Simulation summary

the Ta–Pb pair (neutral atoms, isolated) (lowest electronic state found, classical scattering by the repulsive part of the potential, by centre-of-mass energy) was studied in scalar-relativistic CCSD(T) (remark: not checked against measurements; less sure, as one determinant describes the pair poorly), where its momentum-transfer cross section at 100 eV equals 5.98 Å² and its momentum-transfer cross section at 300 eV equals 3.90 Å².